DFT results

formula & system & functional & remark & d(O–H) at the transition state for the bond being cleaved [angstrom] & length of the forming O-H bond in the transition state [angstrom] & ν$_{imag}$ of the transition state (magnitude, slab frozen) [1/cm] & total net Bader charge of the adsorbed species in the TS geometry [e] & zero-point energy correction to the forward activation energy [eV] \\
\hline
protonation of adsorbed acac by HCOOH* to form Hacac* and HCOO* on Mo(321) & Hacac: acetylacetone (enol), acac: acetylacetonate & rev-vdW-DF2 & the barrier may be too low, as DFT didn't follow the whole path & 1.44 & 1.09 & 341 & -2.90 & -0.11 \\